Calculated properties

gaseous FeF2(CO)2, name: dicarbonyldifluoroiron / ωB97M-V//ωB97X-D3(BJ) (remark: a ground state's spin is unsure; spin-contaminated) / change in anion energy upon geometry optimization from the neutral structure: -1.06 eV